Calculated properties

Calculations on germanium incorporated on the lanthanum site (Ge_La) in a-La20Al20O60 (mean over sites, Fermi level at the valence band's top, against Ge and double hcp La) with r2SCAN meta-GGA (remark: the same calculation in HSE06 failed its lab check; a learned potential made the glass) yield a formation energy for q = +1 of 3.23 eV, a formation energy for q = 0 of 6.08 eV and a formation energy for q = -1 of 7.73 eV. With r2SCAN meta-GGA, we obtain for lithium in an interstitial position (Li_i) in a-Si40N40O20 (site average, Fermi energy at the valence-band edge, relative to body-centred cubic lithium) (remark: the same calculation in HSE06 failed its lab check in oxides; a learned potential made the glass) a formation energy for q = +1 of -2.85 eV and a formation energy for q = 0 of 0.01 eV. Calculations on In vacancy in amorphous InGaZnO4 (mean over sites, Fermi level at the valence band's top, against tetragonal In) with r2SCAN meta-GGA (remark: the same calculation in HSE06 failed its lab check; a learned potential made the glass) yield a formation energy for q = -1 of 7.07 eV, a formation energy for q = -2 of 8.20 eV and a formation energy for q = -3 of 9.00 eV. With HSE06 hybrid DFT, we obtain for a vacant oxygen site (Va_O) in a-La40O60 (mean of the individual site values, EF at the valence band top, Δμ = 0 relative to the O2 molecule) (remark: this method failed its lab check; a learned potential made the glass) a formation energy for q = +2 of -1.82 eV, a formation energy for q = +1 of 1.77 eV, a formation energy for q = 0 of 5.84 eV, a formation energy for q = -1 of 9.99 eV and a formation energy for q = -2 of 14.50 eV.